{"compound": "SrHfBi4Sb2", "space_group": "P-4m2, no. 115", "method": "PBEsol", "remark": "doubtful: the cell and its end members may not have kept one structure", "E_mix (ref. SrHfBi6 and SrHfSb6, both P4/mmm) [meV/atom]": -5.506}